Simulation summary

Compound & Space group & Case & Theory & Remark & Result \\
\hline
zinc-blende GaP & - & (Cd_Ga–N_P) defect complex, global-minimum configuration found for each charge state & r²SCAN & not checked against measurements & Ω_rel for q = -1 with EF at the valence-band maximum -12.4 Å^3; relaxation volume (charge state -1, electron reservoir at the CBM) -9.3 Å^3; linear strain dependence of the formation energy under in-plane biaxial tension on (001), defect charge -1, Fermi level pinned at the valence band edge 78 meV/%; dE_f/dε for uniaxial stress ∥ [110] (ε > 0 in tension, q = -1, EF = E_VBM, min. over orientations) 29 meV/%; formation energy change per unit tensile strain under [110] uniaxial stress, highest value over orientations, q = -1, EF at the valence band maximum 48 meV/% \\
ZrB₂ & P6/mmm & one F atom captured by the Zr monovacancy, F neighboring 1 B, incl. Zr vacancy formation, μ_F from HF with H₂ as product, μ_Zr from pure Zr & RPBE on rescaled r2SCAN geometries & not checked against measurements & solution energy without ZPE correction 7.77 eV; solution energy E_sol with r²SCAN ZPE 7.73 eV \\
monoclinic ZrO2 & P21/c & Nb on Zr's site next to Sc on Zr's site, charge -1, spin 1/2, about C1 symmetry, nucleus: Zr with 7 O at 2.04 to 2.29 Å, 3.41 Å from the atom with the most spin & HSE06 & hardly checked against measurements for such a metal; the isotropic part is numerically unsure by about 3 MHz; the isotropic part lacks core polarization & zirconium-91 principal hyperfine coupling (smallest in magnitude) -13.2 MHz; ⁹¹Zr hyperfine interaction tensor eigenvalue of second-largest magnitude -14.6 MHz; zirconium-91 principal hyperfine coupling (largest in magnitude) -15.8 MHz \\
wurtzite AlN & P6₃mc & (Zn_Al–V_N) defect complex, charge -1, spin 1/2, about Cs symmetry, nucleus: Al with 4 N at 1.87 to 1.90 Å, 5.9 Å from the atom with the most spin, mean of 2 alike & HSE06 & the isotropic part lacks core polarization & smallest-magnitude principal component of A(²⁷Al) 11.6 MHz; intermediate-magnitude principal component of A(²⁷Al) 11.8 MHz; ²⁷Al principal hyperfine constant Aii (largest in magnitude) 15.2 MHz \\